Compound; System; Theory; Remark; Result
F-43m phase of SiGe with Al-for-Si substitution at 6.25% of the Si positions (doping level 1.5×10²¹ cm⁻³); ordered alloy, periodic array of neutral dopants, at the undoped r2SCAN lattice, no spin-orbit coupling; LAK on r2SCAN geometries; not checked against measurements; p/NA 1
Zn-doped InAs (F-43m, 6.6×10²⁰ cm⁻³, 3.7% of In sites substituted); periodic array of neutral dopants, at the undoped r2SCAN+rVV10 lattice, no spin-orbit coupling; LAK on r2SCAN geometries; not checked against measurements; p/NA 1
As-doped 2H-WSe₂ (P63/mmc) with 2.08% of Se sites substituted (6.7×10²⁰ cm⁻³); bulk layered crystal, periodic array of neutral dopants, at the undoped r2SCAN+rVV10 lattice, no spin-orbit coupling; HSE06 on r2SCAN+rVV10 geometries; not checked against measurements; "p/NA 1; calculated EC − EV of the undoped host 1.497 eV"
InP (F-43m) with Be on 6.25% of the In sites (1.2×10²¹ cm⁻³); periodic array of neutral dopants, at the undoped r2SCAN+rVV10 lattice, no spin-orbit coupling; LAK on r2SCAN geometries; not checked against measurements; p/NA 1
Ta-doped 2H-MoTe₂ (P63/mmc) with 3.12% of Mo sites substituted (4.1×10²⁰ cm⁻³); bulk layered crystal, periodic array of neutral dopants, at the undoped r2SCAN+rVV10 lattice, no spin-orbit coupling; r2SCAN on r2SCAN+rVV10 geometries; not checked against measurements; p/NA 1
3C-SiC (space group F-43m) doped with 1.5×10²¹ cm⁻³ B occupying 3.12% of the Si sites; periodic array of neutral dopants, at the undoped r2SCAN lattice, no spin-orbit coupling; TASK on r2SCAN geometries; not checked against measurements; p/NA 1
2H-MoS2 (P63/mmc) with As on 2.08% of the S sites (7.7×10²⁰ cm⁻³); bulk layered crystal, periodic array of neutral dopants, at the undoped r2SCAN+rVV10 lattice, no spin-orbit coupling; TASK on r2SCAN+rVV10 geometries; not checked against measurements; p/NA 1
Ge-doped InAs (F-43m, 2.8×10²⁰ cm⁻³, 1.56% of As sites substituted); periodic array of neutral dopants, at the undoped r2SCAN+rVV10 lattice, no spin-orbit coupling; DFT (r2SCAN); not checked against measurements; p/NA 1